Simulation summary

With r²SCAN, we obtain for Fe3Ni12Ge (space group P4/mmm) a computed bandgap of 0.00 eV.
With spin-polarised G₀W₀@HSE06, we obtain for Al2VO5 (space group Cmcm) a height of the lowest empty d state above the conduction band bottom from one-shot GW on top of HSE06 of 0.00 eV.
Calculations on In2Te (space group P-3m1) with r²SCAN yield a magnetic moment of 0.00 μ_B/atom.
Calculations on V6W5Ir (space group Immm) with r²SCAN yield a magnetic moment of 0.00 μ_B/atom.
With G₀W₀@HSE06 with spin-orbit coupling, we obtain for ZrAsTe (space group Immm) a signed inversion gap at the G0W0 level (negative when bands are inverted) of -1.82 eV and an energy margin of the topological classification (G0W0) of 1.81 eV.
Calculations on NiAs-type NiBi with r²SCAN (remark: with spin-orbit coupling) yield an E_hull (compound itself excluded from the hull) of 85 meV atom⁻¹.
Calculations on the (101) surface of V3Mo2B6 (space group Cmmm) with r²SCAN yield a surface energy of 3.04 J m-2.
With AFQMC on cohesion (with the RPA's size correction), we obtain for Ca3Al2O6 (space group C2/m) an AFQMC cohesive energy of 5.732 eV per atom and a correlation fraction of the cohesive energy (E_coh^corr/E_coh) of 31 %.
With r²SCAN, we obtain for SrAuP (space group P63/mmc) a mean atomic volume of 23.2 Å3/atom.
With r²SCAN, we obtain for Gd2Fe2CP2 (space group C2/m) a theoretical density of 7.55 g cm⁻³, an E_hull (compound itself excluded from the hull) of 160 meV atom⁻¹, a cohesive energy of 5.40 eV per atom and a density of states at the Fermi level of 0.46 per eV per atom.
Calculations on As2TeSe2 (space group P21/c) with r²SCAN+rVV10 yield an E_form of -0.10 eV per atom.
With HSE, we obtain for TiV3O9 (space group Cc) an E_form of -2.60 eV per atom.
With HSE, we obtain for double perovskite Sr2AlSbO6 a computed Eg^dir of 4.13 eV and a computed SOC-corrected band gap of 4.13 eV.
Calculations on Ga3SiCN3 (space group Pmn21) with r²SCAN yield a magnetic moment of 0.00 μ_B/atom.
With HSE, we obtain for π-GdBO3 (space group C2/c) a computed bandgap of 6.99 eV.
Calculations on Mn3AlC (space group Pm-3m) with r²SCAN yield a bulk modulus B of 116 GPa.
Calculations on ZrMn6Sn6 (space group P6/mmm) with r²SCAN+DMFT at 600 K with a fixed double counting, paramagnetic yield a DMFT bandgap Eg in the PM phase of 0.0 eV, a largest DMFT instantaneous on-site magnetic moment (z component) of 3.22 Bohr magnetons and a largest long-time local moment (z component, paramagnetic DMFT) of 2.86 Bohr magnetons.
With r²SCAN, we obtain for the (102) surface of Sr2Sn (space group Pnma) a surface energy of 0.64 J m-2.
In the lab, Na2CrF4 (P21/c) shows a Curie-Weiss temperature of 0 K. Calculations on Na2CrF4 (space group P21/c) with r²SCAN+U fit to orders yield a magnon bandwidth from energy mapping of 4 meV, a θCW (fit to energies of magnetic configurations) of 16 K, a Curie temperature TC in the mean-field approximation (energy-mapping method) of 16 K and a Dsw (energy-mapping method) of 4 meV Å².
Calculations on Co2Al3 (space group I4/mmm) with r²SCAN yield a mean atomic volume of 12.2 Å3/atom.
Calculations on Ti2MoCu (space group P4/mmm) with r²SCAN yield a theoretical density of 7.03 g cm⁻³, an E_hull (compound itself excluded from the hull) of 8 meV atom⁻¹, a cohesive energy of 4.85 eV per atom and a density of states at the Fermi level of 0.91 per eV per atom.
With r²SCAN+rVV10, we obtain for KAg2Te2 (space group I4/mmm) a modulus of elasticity in shear of 11 GPa and a Young's modulus of elasticity of 29 GPa.
Calculations on the (31-1) surface of Ba2O(SO4) (space group C2/m) with r²SCAN yield a surface energy of 0.45 J m-2.
Calculations on Fe8Co2Ga (space group C2/m) with r²SCAN yield a theoretical density of 8.13 g cm⁻³, an E_hull (compound itself excluded from the hull) of 45 meV atom⁻¹, a cohesive energy of 4.60 eV per atom and a density of states at the Fermi level of 0.45 per eV per atom.